First-principles data

According to PBEsol on r²SCAN geometries, Sn on W's site in amorphous WN (mean over sites) (remark: not checked against measurements; a learned potential made the glass; sites were chosen for an easy hop of the host's atom) has a migration barrier into a neighboring W vacancy of 0.23 eV.

At the PBEsol on r²SCAN geometries level, Au_W in a-WN (mean over sites) (remark: not checked against measurements; a learned potential made the glass; only 2 sites gave a value; sites were chosen for an easy hop of the host's atom) shows a migration barrier into a neighboring W vacancy of 0.41 eV.

At the PBEsol on r²SCAN geometries level, Au_W in a-W₂C (mean over sites) (remark: not checked against measurements; a learned potential made the glass; some hops end in hardly any well; only 2 sites gave a value; sites were chosen for an easy hop of the host's atom) shows a migration barrier into a neighboring W vacancy of 0.55 eV.

At the RPBE on r²SCAN geometries level, Cu on W's site in amorphous W39Si23N38 (mean over sites) (remark: not checked against measurements; a learned potential made the glass; sites were chosen for an easy hop of the host's atom) shows a migration barrier into a neighboring W vacancy of 0.82 eV.

According to PBEsol on r²SCAN geometries, Ru_W in a-W₃₆Si₁₄N₅₀ (mean over sites) (remark: not checked against measurements; a learned potential made the glass; other atoms move most in some hops; the glass settled further at some sites; sites were chosen for an easy hop of the host's atom) has a migration barrier into a neighboring W vacancy of 1.15 eV.

According to RPBE on r²SCAN geometries, Sn_W in a-W₂C (mean over sites) (remark: not checked against measurements; a learned potential made the glass; only 1 site gave a value; sites were chosen for an easy hop of the host's atom) has a migration barrier into a neighboring W vacancy of 0.68 eV and a Q − Q_self for the vacancy hop, with W as the self-diffusing atom (barrier difference less binding) of 0.20 eV.